{"compound": "(110) In₂SeS surface", "space_group": "No. 31", "system": "slab thickness = 7.6 Å", "method": "HSE12", "electron affinity [eV]": 4.51}
{"compound": "(010) SrCaGa₂ surface", "space_group": "No. 38", "system": "slab thickness = 8.5 Å", "method": "HSE12", "remark": "doubtful: it includes the strain energy of another functional's geometry", "surface energy [J/m2]": 0.66}
{"compound": "Hf5Se9Te", "space_group": "P3m1", "system": "Br substituting for Se (site 1 of 9), 1 in 27", "method": "HSE06+D3(BJ)", "remark": "doubtful: it includes the strain energy of another functional's geometry", "substitution energy [eV]": 0.08}
{"compound": "(010) double perovskite MgSm₂IrO₆ surface", "system": "slab thickness = 8.4 Å", "method": "PET-OMat-S (machine-learned potential)", "surface energy [J/m2]": 1.45}
{"compound": "(010) Ba₂HgAsSb surface", "space_group": "No. 11", "system": "slab thickness = 7.1 Å", "method": "DFT (PBEsol)", "ionization energy [eV]": 3.41}
{"compound": "In₂Ga₆Se₇S", "space_group": "No. 156", "system": "As_Se (site 3 of 7), 1 out of 21", "method": "r2SCAN+D3(BJ)", "substitution energy [eV]": 1.58}
{"compound": "Ta₄CuGa", "space_group": "No. 97", "system": "Co_Cu, 1 out of 4", "method": "r2SCAN meta-GGA", "substitution energy [eV]": -0.28}
{"compound": "(11-20) Sc₄InC₂S surface", "space_group": "No. 187", "system": "slab thickness = 8.4 Å", "method": "DFT (PBEsol)", "work function [eV]": 3.26}
{"compound": "Fe7Co", "space_group": "Pmmm", "system": "neutral Fe vacancy (site 1 of 5), 32-atom cell, Co-rich", "method": "PET-OMat-S (machine-learned potential)", "formation energy [eV]": 2.23}
{"compound": "Ga₂Se₂Te", "space_group": "No. 109", "system": "Sb_Se, 1 out of 12", "method": "DFT (PBEsol)", "substitution energy [eV]": 1.71}
{"compound": "(110) Heusler NbCo₂Al surface", "space_group": "No. 225", "system": "slab thickness = 8.3 Å", "method": "SOGGA", "computed band gap [eV]": 0.00}
{"compound": "(100) MgZrN₂ surface", "space_group": "No. 62", "system": "slab thickness = 9.6 Å", "method": "HISS", "computed smallest direct gap [eV]": 3.285}
{"compound": "(101) Zr₅Mo surface", "space_group": "No. 123", "system": "slab thickness = 6.4 Å", "method": "SOGGA", "density of states within about 0.2 eV of the Fermi level [states/eV per atom]": 1.403}
{"compound": "L12 VRh₃", "system": "W_V, 1 out of 8", "method": "r2SCAN+SOC", "density of states within about 0.4 eV of the Fermi level [states/eV per atom]": 0.670}
{"compound": "Rh₂NiGe", "space_group": "No. 225", "method": "DFT (PBEsol)", "remark": "without LO-TO splitting", "highest zone-center phonon frequency [cm-1]": 231}
{"compound": "Ag₃InTiSe₄", "space_group": "No. 215", "method": "DFT (PBEsol)", "static dielectric constant": 11.4}
{"compound": "Cs₂NbSeCl₅", "space_group": "No. 107", "method": "r2SCAN meta-GGA", "formation energy [eV/atom]": -1.84}
{"compound": "SrRh2SiAs", "space_group": "I4mm", "system": "neutral Si vacancy, 25-atom cell, from the pure elements", "method": "r2SCAN+SOC", "remark": "doubtful: it includes the strain energy of another functional's geometry", "formation energy [eV]": 2.20}
{"compound": "Ga₆Al₂P₂SiSb₅", "space_group": "No. 38", "system": "distant pair", "method": "HSE06 hybrid DFT", "remark": "doubtful: it includes the strain energy of another functional's geometry", "interaction energy of the pair (negative for attraction) [eV]": 0.028}
{"compound": "Ga2Al3PAs4", "space_group": "R3m", "system": "(11-20) surface, 4.0 Å film", "method": "r2SCAN meta-GGA", "surface energy [J/m2]": 0.65}
{"compound": "CuSnS₃", "space_group": "No. 11", "method": "PBEsol+DMFT", "largest lasting moment of a d shell in the paramagnet [μB]": 0.052, "largest instantaneous moment of a d shell [μB]": 0.504, "mass enhancement of the quasiparticles": 1.031}
{"compound": "YNbSi", "space_group": "I4/mmm", "system": "(100) surface, 7.9 Å film", "method": "DFT (PBEsol)", "density of states within about 0.2 eV of the Fermi level [states/eV per atom]": 1.151}
{"compound": "Y₃RuAl₃Sn₂", "space_group": "No. 157", "system": "neutral Ru_Al, 27-site supercell, all Δμ = 0 relative to the elemental phases", "method": "DFT (PBEsol)", "formation energy [eV]": 1.37}
{"compound": "In₃GaPAs₃", "space_group": "No. 156", "method": "HSE06 hybrid DFT", "formation energy [eV/atom]": -0.35}